First-principles data

interstitial H in amorphous In-Ga-Zn oxide (In:Ga:Zn = 2:3:1), mean over 4 sites with 2 In around the site, Fermi level at the conduction band minimum, against ½H2 by hybrid DFT (HSE06) (remark: a learned potential made the glass; not checked against measurements) => formation energy (charge -1, counting only the hydride at -1) 1.04 eV
O interstitial in amorphous InGaZnO₄ (cooling rate 270 K/ps), at a site where it rests at charge 0 as a peroxide ion, with O bonded to Zn at 2.00 Å, In at 2.07 Å, Ga at 2.30 Å, and O bonded to Ga at 1.95 Å, In at 2.31 Å, In at 2.56 Å by hybrid DFT (HSE06) (remark: a learned potential made the glass; not checked against measurements, and a related check on crystals missed; one site in one model; includes a lasting rearrangement of the glass) => transition level above valence band (0/-2) 1.58 eV